HSE06 on r²SCAN geometries run on amorphous In-Ga-Zn oxide (In:Ga:Zn = 2:1:1), H atom (neighbours Zn at 1.80 Å (which has 4 O), In at 1.98 Å (5 O), Zn at 2.07 Å (4 O), Zn at 2.17 Å (3 O); nearest O at 2.40 and 2.47 Å) at an O vacancy holding one H (charge -1; as H on metal; the missing O was bonded to 1 Ga and 2 Zn; nearest metals Zn at 1.6 Å, Ga at 1.6 Å, Zn at 2.6 Å, Zn at 2.7 Å and Zn at 3.4 Å) (remark: such values missed their lab check, which had only other elements; a learned potential made the glass; it may ionize in a larger cell; metals trap two of the electrons, and in HSE06 such forms are almost never as stable as charge +1) finished: C_Q(²H) = -0.026 MHz, asymmetry ηQ of the quadrupole coupling tensor = 0.14
LAK on r²SCAN geometries run on amorphous 2:3:1 indium-gallium-zinc oxide, H atom (neighbours Zn at 1.70 Å (which has 3 O), In at 1.91 Å (3 O); nearest O at 2.44 and 2.51 Å) at an O vacancy holding one H (charge -1; as H on metal; the missing O was bonded to 2 In, 1 Ga and 1 Zn; nearest metals In at 1.7 Å, Zn at 2.2 Å, Ga at 2.3 Å, In at 3.1 Å and Ga at 3.4 Å) (remark: such values missed their lab check, which had only other elements; a learned potential made the glass; it may ionize in a larger cell; metals trap two of the electrons, and in HSE06 such forms are almost never as stable as charge +1; the sign means little, as η is near 1) finished: C_Q(²H) = -0.037 MHz, asymmetry ηQ of the quadrupole coupling tensor = 0.97